Simulation summary

crystal  case  functional  remark  closest Si(ads)–Ni(surf) contact [Å]  closest I(ads)–Ni(surf) contact [Å]  silicon–hydrogen bond length in the adsorbate [Å]
SiH2I adsorbed on Ni/Si-terminated NiSi(111) precovered with 7.8 Ni per nm²  1.16 nm² cell  rev-vdW-DF2  a bond is so stretched that an adsorbate may be little more than its pieces  2.20  2.51  1.50